DFT results

Formula & Space group & Method & Result \\
\hline
MnFeIr$_2$Co$_2$In$_2$ & I222 & DFT (PBEsol) & formation energy per atom 0.0 eV/atom \\
BeFe$_2$O$_4$ & Pnma & PBE+U & average volume per atom 10 Å3/atom \\